Calculated properties

Q: What does LDA give for NbTa2TiC4 (Cmmm, no. 65) (+1.6% biaxial strain parallel to (001))?
A: The electronic density of states near the Fermi level (within about 0.2 eV) is 0.323 states/eV per atom, the strain energy is 11.24 meV atom⁻¹ and the direction-averaged in-plane stress σip (positive for tension) is 10.63 GPa.

Q: What does rigid-ion Morse (force field) give for MgSiO3 (magnesium metasilicate) (Imm2, no. 44) (Imm2 before geometry optimization)?
A: The lowest Γ-point phonon frequency excluding acoustic modes (imaginary reported as negative) is -107.9 cm^-1.

Task: estimate the PBEsol result for cubic perovskite barium ruthenate (remark: doubtful).
Answer: ΔHf -1.9 eV atom⁻¹

Q: What does r²SCAN give for HfWO5 (I4mm) (at 12 GPa) (remark: doubtful)?
A: The c-axis length is 8.482 Å, the minimum first-shell distance around O is 1.761 Å and the volumetric change is -11.05 %.

Q: What does rev-vdW-DF2 give for GeScInTe4 (R3m)?
A: The ΔHf is -0.5 eV atom⁻¹.

Task: estimate the MACE-MPA-0 (machine-learned potential) result for HfNbTiO6 (Imm2).
Answer: ΔHf -3.0 eV atom⁻¹

Task: estimate the PET-OMAD-S (machine-learned potential) result for InSc6B2Sb (P4/mmm, no. 123).
Answer: mean atomic volume 20 Å3/atom

Task: estimate the LDA result for CdCaF4 (R-3m, no. 166).
Answer: calculated energy gap 3.9 eV

Q: What does r²SCAN give for Mn4Ni3PbO12 (R-3, no. 148)?
A: The total magnetic moment per atom is 0.9 μB/atom.

Q: What does PBEsol give for SiO2 (silica) (C2, no. 5) (remark: doubtful)?
A: The orientationally averaged effective hole mass (harmonic average) is 3.687 m0.

Task: estimate the MACE-MPA-0 (machine-learned potential) result for Hg3S2Se (Cc, no. 9).
Answer: bulk modulus B 45 GPa

Q: What does SevenNet-0 (machine-learned potential) give for HgCu4Zr4Ge (Cmmm, no. 65) (-0.5% biaxial strain parallel to (010))?
A: The mean atomic volume is 17 Å3/atom.

Task: estimate the LDA result for Nb2S3Se (P3m1) (remark: doubtful: it includes the strain energy of another functional's geometry).
Answer: ΔHf -1.2 eV atom⁻¹

Q: What does SevenNet-l3i5 (machine-learned potential) give for Zn2EuNa (P4/mmm, no. 123) (remark: not the ground state)?
A: The elastic stiffness c44 is 13.96 GPa, the isotropic Poisson ratio (VRH) is 0.277, the longitudinal sound speed in the polycrystalline material is 2.568 km s⁻¹, the vt (polycrystal) is 1.426 km s⁻¹ and the θD^el is 161.2 K.

Task: estimate the r²SCAN result for ZrHfO4 (C2/m).
Answer: ΔHf -3.7 eV atom⁻¹

Q: What does LDA give for ordered Sn0.5Ge0.5O (Pmc21, no. 26)?
A: The average electron effective mass is 0.41 m0.

Task: estimate the MACE-MPA-0 (machine-learned potential) result for Pb2SSe (Pmmn).
Answer: ΔHf -0.6 eV atom⁻¹

Task: estimate the LDA result for Sn7Se6Te (C2/m, no. 12) (same cell size and shape as Ge7Se6Te).
Answer: electronic density of states near the Fermi level (within about 0.4 eV) 0.149 states/eV per atom

Q: What does rigid-ion Morse (force field) give for ordered Zr0.75Ti0.25O2 (P-4m2, no. 115) (at 7.5 gigapascals) (remark: doubtful)?
A: The mean atomic volume is 11 Å3/atom.

Q: What does PBEsol give for Ce2NAs (P3m1, no. 156) (same cell size and shape as Y2NAs) (remark: doubtful)?
A: The electronic density of states near the Fermi level (within about 0.2 eV) is 1.980 states/eV per atom.

Q: What does Stillinger-Weber (force field) give for ordered HgS0.4Se0.4Te0.2 (Imm2, no. 44) (applied [010]–[100] shear of +4.5%)?
A: The strain energy is 2.573 meV atom⁻¹ and the shearing stress (τ) is 0.656 GPa.

Q: What does LDA give for KCo2Ga9 (P6/mmm)?
A: The electronic density of states near the Fermi level (within about 0.4 eV) is 0.247 states/eV per atom.

Task: estimate the EAM (force field) result for Cu3Ni4Co3 (P3m1, no. 156) (-2% biaxial strain parallel to (0001)).
Answer: mean atomic volume 11 Å3/atom

Q: What does PET-OMAD-S (machine-learned potential) give for ordered Ta0.5Nb0.5Mo2P3 (Cm, no. 8)?
A: The mean atomic volume is 15 Å3/atom.